According to r2SCAN+rVV10, the (120) surface of AgMg2AlS4 (Pmn21) has a surface formation energy of 0.67 J/m².